DFT results

Crystal  Symmetry  Theory  Remark  net magnetic moment μ [μB per atom]
AgO3Sb  F-43m  r²SCAN  -  0.00
Pb2S4Th  I-42d  r²SCAN  -  0.00
O4SeTe  Pnma  HSE  -  0.00
O6Ta2Zn  P42/nmc  r2SCANh  -  0.00
CuZn2AlSe4  I-42m  r²SCAN  -  0.00
Cu3O6Pd2Pt  Pmna  r²SCAN  -  0.00
IrNaSe2  R-3m  r2SCAN+rVV10  -  0.00
NaLiTlSb  P4/nmm  r²SCAN  -  0.00
Ag3LiO6Si2  P21  r2SCAN+rVV10  -  0.00
Ba2CaCe3La2O12  Amm2  r²SCAN  -  0.00
IrRh2  R-3m  GGA-PBEsol  -  0.00
H2STh  Pmmn  r²SCAN  -  0.00
Ge4Ir4Nb2TaV  Pm  r²SCAN  -  0.12
NaSnS2  Fd-3m  r2SCAN+rVV10  -  0.00
OSnZr3  Cmcm  r²SCAN  -  0.00
As2HfTa  P-6m2  r2SCAN+rVV10  the magnetic order is undecided  0.16
F2Pb  Fm-3m  r2SCAN+rVV10  -  0.00
KSe3  C2/m  r²SCAN  -  0.00
Cu6SbSn  P-6m2  r²SCAN  -  0.00
LaNi4Pd8  I4/mmm  r²SCAN  -  0.36
HgLuTl5Zr  P4/mmm  r²SCAN  -  0.00
Tl2Hg4AlCl9  P-1  HSEsol  -  0.00
Ca2Ni2Cd  Immm  r²SCAN  -  0.00
B4CrNd  Cmmm  r²SCAN  4f moments left out  0.00